## hydrogen-terminated germanium (110) with one Ge-H bond per top-layer atom, etch step (*Ge)Ge(OH)3 + H2O(g) + NH3(g) → *GeH + Ge(OH)4(g) + NH3(g) (H2O breaking the last Ge-Ge back bond, with NH3 as the proton's relay; once the site has reacted with 2 H2O), in-plane cell area of 1.36 nm²
rev-vdW-DF2//r2SCAN+rVV10 results
remark: r2SCAN+rVV10 missed its lab check on barriers; may include the relief of strain in an etched pit
reverse barrier (from an intermediate): 1.31 eV

## first transition state in the aqueous cleavage of the Si-O bond of Si(OSiH3)3-OH (a cluster model of SiO2) by water (helped by H2PO4⁻), 3 further explicit waters, etchant at 1 mol/L, associative path; at this point: Si-O forms
ωB97M-V/SMD//B3LYP-D4 results
Si-O Wiberg bond order (bond to the leaving group): 0.68
intrinsic atomic orbital charge on the central Si: 1.90 e
intrinsic atomic orbital charge on the leaving O: -0.84 e
Si-O Wiberg bond order (forming bond): 0.19